First-principles data

| formula | symmetry | system | functional | distance between Cd and its 4 nearest As neighbours [Å] | longitudinal force constant Φ$_{L}$(Cd–As) for the 4 As atoms nearest to Cd [eV/Å²] |
|---|---|---|---|---|---|
| cubic indium arsenide | F$\bar{4}$3m, No. 216 | Cd atom occupying an In lattice site (Cd$_{In}$), charge state -1 | HSE | 2.64 | 4.2 |